fluorinated rutile SnO2(110) surface with F coverage of 9.3 nm⁻², reaction Sn* + 4 F* + CF3COOH(g) → Sn vacancy + SnF3(CF3COO)(g) + HF(g) at a top Sn atom (originally bonded to 5 O and 1 F), simulation cell with a 1.29 nm² cross-section parallel to the surface by RPBE//r2SCAN+rVV10 (remark: r2SCAN+rVV10 missed its lab check on which materials etch; sensitive to the slab's thickness) => overall reaction energy per atom removed 2.78 eV
(01-12) facet of InF3, reaction In* + 3 F* + THF(g) → In vacancy + InF3(THF)(g) at a top In atom (originally bonded to 6 F), simulation cell with a 1.17 nm² cross-section parallel to the surface by ωB97M-V//r2SCAN+rVV10 (remark: not checked against measurements) => overall reaction energy per atom removed 3.51 eV
(110) facet of CuI, reaction Cu* + I* + CH4(g) → Cu vacancy + Cu(CH3)(g) + HI(g) at a top Cu atom (originally bonded to 3 I), simulation cell with a 1.52 nm² cross-section parallel to the surface by rev-vdW-DF2//r2SCAN+rVV10 (remark: r2SCAN+rVV10 missed its lab check on which materials etch; includes a rearrangement of the surface; the vacancy's form may be peculiar to r2SCAN+rVV10) => overall reaction energy per atom removed 4.81 eV
bulk ZrF4 (space group C2/c), etch reaction ZrF4(s) + 2 NMe3(g) → ZrF4(NMe3)2(g) by rev-vdW-DF2//r2SCAN+rVV10 (remark: only r2SCAN+rVV10 has a lab check's verdict) => overall reaction energy per atom removed 0.01 eV
chlorinated monoclinic HfO2(-111) surface at a Cl coverage of 9.2 nm⁻², reaction Hf* + 4 Cl* + 2 CNCH3(g) → Hf vacancy + HfCl4(CNCH3)2(g) at a top Hf atom (originally bonded to 4 O and 3 Cl), simulation cell with a 1.31 nm² cross-section parallel to the surface by rev-vdW-DF2//r2SCAN+rVV10 (remark: not checked against measurements; includes the strain of a crowded layer; may include a rearrangement of the surface) => overall reaction energy per atom removed -0.70 eV
solid GaF3 (space group R-3c), etch reaction GaF3(s) + HBr(g) → GaF2Br(g) + HF(g) by RPBE//r2SCAN+rVV10 (remark: only r2SCAN+rVV10 has a lab check's verdict) => overall reaction energy per atom removed 0.59 eV
(01-12) FeF3 at the fivefold site, reaction Fe* + 3 F* + 2 Al(CH3)3(g) → Fe vacancy + FeF(CH3)2(g) + 2 AlF(CH3)2(g) at a top Fe atom (originally bonded to 5 F), simulation cell with a 1.33 nm² cross-section parallel to the surface by rev-vdW-DF2//r2SCAN+rVV10 (remark: r2SCAN+rVV10 missed its lab check on which materials etch) => overall reaction energy per atom removed 1.85 eV
Ni (bulk) (space group Fm-3m), etch reaction Ni(s) + 3 CO(g) → Ni(CO)3(g) by rev-vdW-DF2//r2SCAN+rVV10 (remark: not checked against measurements) => overall reaction energy per atom removed -1.52 eV